## Sb$_2$SeS$_2$, 2D form, +1.5% biaxial strain in its plane
PBEsol+D3(BJ) results
valence band maximum below the vacuum level: 5.3 eV